DFT results

| Compound | Symmetry | Case | Functional | Remark | Result |
|---|---|---|---|---|---|
| bare WC(0001), ending in W | - | recoil ejection of W from the surface, outermost surface W, 3-fold coordinated to C, kicked straight out along the normal, lateral cell area 0.88 nm², 0 K | RPBE on r²SCAN geometries | not checked against measurements; the free atom's calculated spin isn't the real one's | frozen-atom removal energy (to take neutral W far away with every atom frozen) 11.62 eV |
| amorphous InGaZnO4 (cooled at 270 K/ps) | - | O atom (bonded to 2 Ga and 2 Zn; 3.68 Å from the defect) at interstitial H (charge -1; as a hydroxyl; nearest metals Zn at 2.3 Å, Zn at 2.4 Å, In at 3.0 Å, Ga at 3.0 Å and In at 3.0 Å) | r2SCAN | such values missed their lab check; a learned potential made the glass; metals trap two of the electrons, and in HSE06 such forms are almost never as stable as charge +1 | quadrupole coupling C_Q of ¹⁷O -3.01 MHz; field-gradient asymmetry η 0.42 |
| 4H-silicon carbide | - | (Mg_Si + Cᵢ) complex, 4H polytype, charge +1, spin 1/2, on the quasi-cubic site of Si, about Cs symmetry, nucleus: C with 3 C at 1.52 to 1.66 Å and 1 Mg at 1.91 Å, part of the defect and with the most spin | HSE06 | - | isotropic ¹³C hyperfine coupling a 187 MHz; axial ¹³C hyperfine coupling b (A∥ = a + 2b) 56.2 MHz; net spin on the atom (in its Voronoi cell) 0.529 electrons; net s spin on the atom (in its PAW sphere) 0.036 electrons; net p spin on the atom (in its PAW sphere) 0.308 electrons |
| substitution step from [Te(C₃H₂O₄)(OH)₅]⁻ to [TeO(C₃H₃O₄)₂(OH)₃]⁻ in water (C₃H₄O₄ consumed, H₂O released) | - | ligand, in any protonation state: malonate | r²SCAN-D4/SMD//B3LYP-D4 with 12 explicit outer waters | not checked against measurements, and ωB97M-V/SMD's mean absolute error on binding constants is 2.5 log units | log10 of the equilibrium constant at 25 °C -3.9 |
| reaction Hdmap* → dmap* + H* on Al/Cu-terminated θ-CuAl2(101) | - | Hdmap: 1-dimethylamino-2-propanol, dmap: 1-dimethylamino-2-propoxide | harmonic transition-state theory on RPBE//rev-vdW-DF2 | - | log10 of the forward rate constant in s⁻¹ (200 °C) 10.3; log10 of the forward rate constant in s⁻¹ (300 °C) 10.8; log10 of the forward rate constant in s⁻¹ (400 °C) 11.2; log10 of the backward rate constant in s⁻¹ (300 °C, per site at unit coverages) 3.5; log10 of the reaction probability per collision from the gas (300 °C) -6.6 |
| non-crystalline In-Ga oxide of metal composition In:Ga = 1:5 | - | O atom (bonded to 3 Ga; 3.51 Å from the defect) at an O vacancy (charge 0; the missing O was bonded to 1 In and 2 Ga; nearest metals Ga at 1.4 Å, In at 1.7 Å, Ga at 2.6 Å, Ga at 3.5 Å and Ga at 3.5 Å) | LAK on r²SCAN geometries | such values missed their lab check; a learned potential made the glass; includes a lasting rearrangement of the glass | quadrupole coupling C_Q of ¹⁷O 5.02 MHz |
| niobium carbide | No. 225 | Clᵢ, a further low-energy defect structure, host C dislodged to an off-lattice position by Cl taking its site, 6 Nb and 13 C around the Cl atom, which lies 0.10 Å from the closest ideal C site | RPBE on rescaled r²SCAN geometries | not checked against measurements; the small cell strains the interstitial, raising its energy | relative energy (above r2SCAN's most stable site, which has Cl next to 6 Nb and 6 C, host C displaced off the lattice sites; without zero-point energy) 0.08 eV |
| amorphous oxide with a metal composition of In:Ga:Zn = 2:1:1 | - | O atom (neighbours Ga at 1.89 Å (which has 5 O), In at 2.14 Å (6 O), In at 2.18 Å (6 O), In at 2.48 Å (6 O)), pristine, quenched model 8 | LAK ΔSCF on r²SCAN geometries | not checked against measurements; a learned potential made the glass | core-level O 1s binding-energy shift (relative to its element's mean in the defect-free film) -0.06 eV |
| a Ga dangling bond (backed by three N) with added S near the interface of SiO2 on the polar faces of GaN | - | 0.7 Å into the GaN from interface 1, the Ga face, (0001), of GaN against SiO2 | HSE06 | one site in one model; the passivant also bonds to other atoms; its depth differs with its charge | net spin moment (charge state +3) 0.00 μB; length of the S atom's shortest bond, to O (charge state +3) 1.579 Å; intrinsic atomic orbital (IAO) charge of the S atom (charge state +3) 0.95 e |
| clean, distorted cubic TaN(100) surface | - | surface Ta atom (bonded to 5 N, and to N of the adsorbate; 0.5 Å below the adsorbate-free surface's top heavy atom; one of 3 alike) beside intact adsorbed Hf(NEtMe)4, θ = 0.65 nm⁻² | RPBE ΔSCF on r²SCAN+rVV10 geometries | its lab check passed, but had no case like this; the thin slab distorts; the surface is metastable, as it has a lower form; the slab is probably too thin, so it may be 0.4 eV off | core-level Ta 4f7/2 binding-energy shift (relative to the substrate's own line) -0.10 eV |
| pristine Cu(111) | - | Cl atom (bonded to 2 Al) of intact adsorbed Al2Cl6, θ = 1.14 nm⁻² | PBEsol ΔSCF on r²SCAN+rVV10 geometries | not checked against measurements; partly dissociated, with a bond stretched by over 18%; at best metastable, as a reacted form is lower | core-level Cl 2p3/2 binding-energy shift (relative to Cl bonded to 2 Al in gaseous Al2Cl6, after adding the adsorbate-free surface's work function) -2.55 eV |
| non-crystalline In-Ga oxide of metal composition In:Ga = 2:1 | - | O atom (bonded to 2 In and 1 Ga; 3.70 Å from the defect) at interstitial H (charge +1; as a hydroxyl; nearest metals Ga at 2.4 Å, In at 2.6 Å, Ga at 2.7 Å, In at 2.7 Å and Ga at 2.8 Å) | r2SCAN | such values missed their lab check; a learned potential made the glass | quadrupole coupling C_Q of ¹⁷O 5.96 MHz; field-gradient asymmetry η 0.07 |
| amorphous In-Ga oxide (In:Ga = 1:1) | - | Ga atom (bonded to 5 O; 3.33 Å from the defect) at interstitial H (charge -1; as H on metal; nearest metals In at 1.8 Å, In at 2.2 Å, In at 2.5 Å, Ga at 3.0 Å and Ga at 3.2 Å) | LAK on r²SCAN geometries | such values missed their lab check; a learned potential made the glass; usually not the lowest form at this charge | quadrupole coupling C_Q of ⁷¹Ga 10.3 MHz |
| amorphous oxide with a metal composition of In:Ga:Zn = 4:1:1 | - | O atom (of a hydroxyl; neighbours Ga at 1.93 Å (which has 5 O), In at 2.25 Å (6 O); H at 0.971 Å; 0.97 Å from the defect) at interstitial H (charge +1; as a hydroxyl; nearest metals Ga at 2.3 Å, Ga at 2.6 Å, In at 2.7 Å, Zn at 3.2 Å and In at 3.2 Å), broadening = 1 eV, energy calibrated to expt. ZnO peak | LAK with a full core hole on r²SCAN geometries | not checked against measurements; a learned potential made the glass | peak cross-section of the O K-edge absorption (1st of 2 peaks) 1.75 Mb; peak cross-section of the O K-edge absorption (2nd of 2 peaks) 0.70 Mb |
| In₂O₃ with an amorphous structure | - | O atom (bonded to 4 In at 2.07 to 2.38 Å), pristine, quenched model 6 | r2SCAN | such values missed their lab check; a learned potential made the glass | quadrupole coupling C_Q of ¹⁷O 2.82 MHz; field-gradient asymmetry η 0.64 |
| beta-gallium oxide | No. 12 | (Li_Ga + Zn_Ga) complex, most favourable atomic arrangement for each defect charge | DD-r²SCAN | the pair may not be bound; its two charges lie on unlike sites or axes; not checked against measurements | transition level above valence band (-1/-2) 2.19 eV; pressure coefficient of the transition level's height above the valence band (-1/-2) -5 meV/GPa; pressure coefficient of the transition level's depth below the conduction band (-1/-2) 50 meV/GPa |
| H₃O⁺-mediated acid hydrolysis of Si(OH)₃-H at the silicon–hydrogen bond in aqueous media | - | 3 extra explicit H2O, [etchant] = 1 M, associative pathway | ωB97M-V/SMD//B3LYP-D4 | this method missed its lab check; a structure keeps a stray imaginary mode; probably too high, as the hydronium must stay beside the bond | Gibbs energy of the product complex relative to the separated reactants (25 °C) -41.0 kJ/mol |
| a-La₂O₃/a-SiO₂ interface with a nearby oxygen vacancy | - | 0.5 Å into the a-La₂O₃ from interface 1 | HSE06 | one site in one model; a metastable level; a nearby site is lower; a lower state of another sort isn't counted; includes a wider rearrangement of the stack; a lower structure may be missing; this method missed its lab check | transition level above valence band of amorphous La2O3 (+2/+1) 3.37 eV |
| amorphous-phase La₂O₃ | - | reaction La-O + H2O → La-OH + H-O of one molecule with one La-O bond, at one 2.45 Å bond picked for a low transition state, with the attacked La bonded to 6 O, and the leaving O to 4 La at angles of 91°, 102° and 152° to the bond, in the product | r²SCAN+rVV10 | a learned potential made the glass; other bonds change too; the attacked bond doesn't fully break | distance from the attacked La to the leaving O 2.64 Å; distance from the attacked La to the molecule's O 2.65 Å; distance from the molecule's O to the transferred H 1.62 Å; distance from the leaving O to the transferred H 1.01 Å |
| gaseous MoH3Cl | - | - | ωB97M-V//ωB97X-D3(BJ) | the singlet is spin-contaminated, so the true gap may be twice this | energy of the singlet relative to the triplet 42.6 kJ/mol |
| CH₃CH₂I on acac-precovered Rh(111) (1.9 acac/nm²) | - | 1.57 nm² cell, acac: acetylacetonate | RPBE//rev-vdW-DF2 | the same calculation in rev-vdW-DF2 missed its lab check on clean surfaces | adsorption energy (negative if bound) 0.22 eV |
| product complex of the gas-phase reaction Al(CH3CH(CH3)O)(CH3)2 + SiCl(OSiH3)3 → Al(CH3CH(CH3)O)(CH3)Cl + Si(CH3)(OSiH3)3 | - | singlet; second reactant: a molecular model of a chloride; surface modeled: silica | ωB97M-V//ωB97X-D3(BJ) | not checked against measurements | enthalpy at 298 K relative to the separated reactants -186.9 kJ/mol |
| (1̄11) face of monoclinic-phase HfO₂ hydroxylated to 2.3 terminal and 2.3 bridging OH nm⁻² with 2.3 coadsorbed H₂O nm⁻² | - | C atom (in C4H12NSi; bonded to 2 H, N and C; C-N 1.50 Å, C-C 1.53 Å) of the adsorbed product of the step O-H* + SiH2(NEt2)2 → O-SiH2(NEt2)* + HNEt2, θ = 0.76 nm⁻² | r²SCAN ΔSCF on r²SCAN+rVV10 geometries | its lab check passed, but had no case like this; the product may have lower forms | core-level C 1s binding energy (from the vacuum level of the adsorbate-free surface, calibrated to one measured line) 290.22 eV |
| bare Al(111) | - | C atom (in C2H6Al; bonded to 3 H and Al; one of 2 alike) of the adsorbed product of the step AlMe3 → AlMe2* + Me*, coverage 0.91 per nm² | RPBE ΔSCF on r²SCAN+rVV10 geometries | not checked against measurements; the product may have lower forms | core-level C 1s binding-energy shift (relative to C bonded to 3 H and Al in gaseous AlMe3, after adding the adsorbate-free surface's work function) -2.10 eV |